Within PBEsol on HSE06 geometries, tellurium replacing phosphorus paired with a vacancy on the gallium sublattice in cubic gallium(III) phosphide (charge +1, spin 3/2, about C3v symmetry, nucleus: P with 3 Ga at 2.35 to 2.37 Å, with the most spin, mean of 3 alike) (remark: the ground state is unsure; not a gapped ground state in this method; the isotropic part lacks core polarization; in a test radical the isotropic part was over 25% off the all-electron value) is found to have an isotropic ³¹P hyperfine coupling constant of 84.7 MHz and a ³¹P anisotropic hyperfine coupling constant b (A∥ = a + 2b) of 53.3 MHz.